Simulation summary

We ran HSE12s on IrRuMnNb in F-43m, No. 216 ((111)-plane biaxial strain: -0.5%) and found that its electronic density of states near the Fermi level (within about 0.2 eV) is 0.110 states/eV per atom, its spin polarisation of the electronic states near the Fermi level is -7.10 %, its highest spin magnetic moment among all atomic sites is 4.406 μ_B, its energy difference ΔE with respect to the unstrained lattice is 1.133 meV/atom and its mean in-plane stress (negative in compression) is -2.408 GPa.

We ran SCAN0 on Sc2AlN3 in Immm (at 6 GPa) and found that its theoretical energy gap is 2.50 eV.